{"compound": "CsMnBiCl6", "space_group": "P312", "method": "HSE06", "theoretical width of the largest electronic gap close to E_F [eV]": 4.572, "theoretical energy gap between occupied and unoccupied states [eV]": 4.572, "maximum spin magnetic moment on a single atom [Bohr magnetons]": 4.591}
{"compound": "CaTi2In2Ga2", "space_group": "Imm2", "method": "SCAN+rVV10", "density of states within about 0.4 eV of the Fermi energy [states/eV per atom]": 0.726, "mixing enthalpy with respect to I4/mmm CaTi2Ga4 and I4/mmm CaTi2In4 [meV per atom]": 34.98}
{"compound": "CsGdCdSe3", "space_group": "Cmcm", "system": "Ga_Cd defect, on 1 of 6 sublattice sites", "method": "HSE06", "theoretical width of the largest electronic gap close to E_F [eV]": 2.642, "total spin magnetic moment of the cell [Bohr magnetons]": 41, "maximum spin magnetic moment on a single atom [Bohr magnetons]": 6.865, "measured": "undoped CsGdCdSe3 (Cmcm): band gap 2.54 eV (single crystal, (001) face)"}
{"compound": "InSn2", "space_group": "I4/mmm", "system": "(001) surface, 7.4 Å film", "method": "TM", "vacuum work function [eV]": 4.0}
{"compound": "VRuGa", "space_group": "I4mm", "system": "(100) surface, 10.5 Å film", "method": "PBEsol", "vacuum work function [eV]": 4.3}
{"compound": "VCo7", "space_group": "Fm-3m", "system": "Ta_V defect, on 1 of 4 sublattice sites", "method": "r²SCAN", "remark": "doubtful", "cell parameter a [Å]": 7.081, "doped-site bond distance d_avg, averaged over the 12 nearest neighbours [Å]": 2.551, "per-atom volume change ΔV/V_0 [%]": 0.811}
{"compound": "CaMn2SnO6", "space_group": "R3", "system": "Cd substituting for Mn (site 2 of 2), 1 in 8", "method": "HSE06", "theoretical width of the largest electronic gap close to E_F [eV]": 2.220, "theoretical energy gap between occupied and unoccupied states [eV]": 2.220, "total spin magnetic moment of the cell [Bohr magnetons]": 27, "maximum spin magnetic moment on a single atom [Bohr magnetons]": 4.327}
{"compound": "ScSb(11-20) surface", "space_group": "P6_3/mmc", "system": "film 8.2 angstroms in thickness", "method": "r²SCAN", "E_vac − E_CBM [eV]": 4.4}
{"compound": "BaCdBiF", "space_group": "P4/nmm", "method": "GAM", "CBM effective mass [mₑ]": 0.19}
{"compound": "Ni2CuIn2", "system": "(11-20) thin film, approximately 8 Å thick, indexed in the ordered unit cell, with Sn on the outermost In sites", "method": "PBEsol", "density of states within about 0.2 eV of the Fermi energy [states/eV per atom]": 0.670}
{"compound": "Cd4Se3Te", "space_group": "P3m1", "method": "r2SCAN-L", "theoretical width of the largest electronic gap close to E_F [eV]": 0.332, "theoretical energy gap between occupied and unoccupied states [eV]": 0.332}
{"compound": "NaCl-type InTe", "system": "Fe_In defect, on 1 of 16 sublattice sites", "method": "MGGAC", "density of states within about 0.4 eV of the Fermi energy [states/eV per atom]": 0.452, "spin polarization near the Fermi level [%]": -12.80, "total spin magnetic moment of the cell [Bohr magnetons]": 3.133, "maximum spin magnetic moment on a single atom [Bohr magnetons]": 3.403}
{"compound": "ZrTi3C2", "space_group": "P-3m1", "system": "neutral Ti vacancy, 36-atom cell, from the pure elements", "method": "SevenNet-l3i5 (machine-learned potential)", "energy of formation [eV]": 3.6}
{"compound": "Nb2Ti3C5(100) surface", "space_group": "C2/m", "system": "film 13.3 angstroms in thickness", "method": "PBEsol", "specific surface energy [J/m^2]": 4.0}
{"compound": "Ta4Al5(100) surface", "space_group": "I4/mmm", "system": "film 8.8 angstroms in thickness", "method": "r2SCAN+SOC", "density of states within about 0.2 eV of the Fermi energy [states/eV per atom]": 0.566}
{"compound": "CaLaAgSi3", "space_group": "Fmmm", "method": "r2SCAN+SOC", "density of states within about 0.4 eV of the Fermi energy [states/eV per atom]": 0.348}
{"compound": "ReO3-type ScF3", "system": "Br_F defect, on 1 of 24 sublattice sites", "method": "vdW-DF2", "substitutional energy [eV]": 3.4}
{"compound": "Ba2HgAsBi(100) surface", "space_group": "Cmc2_1", "system": "film 7.2 angstroms in thickness", "method": "r²SCAN", "E_vac − E_CBM [eV]": 2.6}
{"compound": "hexagonal CoS(10-10) surface", "system": "film 14.3 angstroms in thickness", "method": "r²SCAN", "⟨d_NN⟩ [Å]": 2.260, "geometric slab thickness excluding atomic radii [Å]": 13.18, "minimum interatomic distance [Å]": 2.182}
{"compound": "YAuO2", "space_group": "R-3m", "method": "r²SCAN", "average volume per atom [Å^3/atom]": 16}
{"compound": "Pt4NaNi11", "space_group": "P4/mmm", "system": "pair arrangement: intermediate", "method": "PBEsol", "density of states within about 0.4 eV of the Fermi energy [states/eV per atom]": 1.403, "spin polarization near the Fermi level [%]": -51.54, "total spin magnetic moment of the cell [Bohr magnetons]": 17.25, "maximum spin magnetic moment on a single atom [Bohr magnetons]": 0.806, "binding energy E_b of the defect pair (negative for attraction) [eV]": -0.223}
{"compound": "MgCuP", "space_group": "P-62m", "method": "PBEsol", "remark": "without LO-TO splitting", "top zone-centre optical mode [cm-1]": 333}
{"compound": "V5Ni", "space_group": "C2/m", "method": "HSE06", "density of states within about 0.4 eV of the Fermi energy [states/eV per atom]": 0.748}
{"compound": "Mg2Pd3Sn3", "space_group": "P6_3/mcm", "method": "HSE06", "remark": "doubtful: it includes the strain energy of another functional's geometry", "ΔE_f [eV per atom]": -0.6}